low quartz (SiO2), (Al_{Si} + As_{Si}) complex, net spin 1 μB at charge +1 and 0 μB at charge 0 by HISS (remark: the carrier changes its orbital on the way; such barriers missed their lab check, and real ones can be far lower) -> Marcus activation energy for hole capture by the defect in charge state 0 0.04 eV
Si, (C_{Si} + Fe_{i}) complex, net spin 3 μB at charge +1 and 2 μB at charge 0, in a metastable form at charge +1 by DD-r²SCAN (remark: the pair isn't bound at some charges; such barriers missed their lab check, and real ones can be far lower) -> nonradiative electron capture barrier in the Marcus approximation, charge state +1 before capture 0.67 eV, Marcus activation energy for hole capture by the defect in charge state 0 0.40 eV